DFT results

CoMnO₂ [Pmc2₁] / r2SCAN+U / computed E_gap: 0.4 eV
MgAs₄ [P4₁2₁2] / diffusion Monte Carlo on cohesion (with LDA's fixed nodes, against r2SCAN+rVV10) / diffusion Monte Carlo correction to the cohesive energy: -0.13 eV/atom
LiReO₄ [R-3m] / PBE / net magnetic moment μ: 0.0 μB per atom
LiRh8 [I4/mmm] / r2SCAN / D_calc: 11.21 g/cm^3 / E_hull (compound itself excluded from the hull): 71 meV/atom / cohesive energy: 4.98 eV/atom / total density of states (TDOS) at EF: 1.21 per eV per atom
Mn₂Ni₄InSn [P4/mmm] / r2SCAN / E_form: -0.2 eV/atom
Zr₉Be₈Si₄Te₃ [P-62m] / r2SCAN / shear modulus: 102 GPa / elastic modulus (E): 241 GPa
Ca₂BN₂(N₃) [P4/mmm] / HSE06 / computed E_gap: 3.0 eV
KSi₂N₃ [Cmc2₁] / a learned potential, quasi-harmonic to first order, on a structure that the potential relaxed and DFT didn't / average linear thermal expansion coefficient at 300 K (machine-learning potential): 3.4 10⁻⁶/K / MLIP-predicted mean CLTE, 300 K to 1000 K: 5.0 10⁻⁶/K / Grüneisen parameter γ at 300 K (MLIP): 0.89 / (∂P/∂T)_V at 300 K from a machine-learned interatomic potential: 2.04 MPa/K / linear thermal expansion coefficient along the a axis at 300 K from a machine-learning potential: 1.8 10⁻⁶/K / coefficient of thermal expansion in the b direction at 300 K calculated with a machine learning interatomic potential: 4.7 10⁻⁶/K